Calculated properties

bare Mo(110), reaction NMe3 → C3H8N* + H* (by C-H scission; NMe3 = trimethylamine), 1.12 nm² cell; r²SCAN+rVV10 (remark: not checked against measurements); ΔE_rxn (separated reactants → adsorbed products) -2.16 eV
the reaction CH3CNHCH2* → CH3CNHCH* + H* on Ru(0001); rev-vdW-DF2 (remark: not checked against measurements); energy change of the surface reaction, each species adsorbed on its own -0.20 eV